Task: estimate the HSE result for C5 Ge2 Pb1 Si2 in R3m, rhombohedral.
Answer: calculated band-gap energy 0.9 eV

Task: estimate the GGA-PBEsol result for B2 MgAu(110) surface in Pm-3m, cubic (t_film = 11.5 Å).
Answer: average distance from each atom to its closest neighbor 2.794 Å, film thickness measured between the outermost atomic centers 9.326 Å and minimum distance between any two atoms 2.752 Å

Task: estimate the GGA-PBEsol result for cesium hexachlorohafnate(111) surface in Fm-3m, cubic (t_film = 17.8 Å).
Answer: average distance from each atom to its closest neighbor 2.704 Å, film thickness measured between the outermost atomic centers 14.84 Å and minimum distance between any two atoms 2.436 Å

Q: What does r²SCAN+rVV10 give for a neutral Te antisite on the W site (Te_W) in ordered W0.5Mo0.5Te2 in P-6m2, hexagonal (24 atoms per supercell) (remark: doubtful)?
A: The net spin magnetic moment per cell is 0.222 μ_B and the maximum site-projected spin moment is 0.185 μ_B.